Formula  Case  Theory  Remark  Barrier height [eV]
SiOCH, modeled as methylated amorphous SiO2 with 2.8 Si-CH3 and 1.4 OH per nm²  reaction C2F3O2* + H* → CF3COOH at a full inhibitor layer of CF3COOH (bound by CF3COOH + OH* → C2O2F3* + H2O; 0.7 per nm²), 1.45 nm² supercell  r2SCAN+rVV10  this method missed its lab check on layers' densities and losses; from a constrained structure, not a true saddle; one patch of a glass that a learned potential made; the products lie above the transition state; the saddle may be that of another motion; the slab may have a lower form  3.95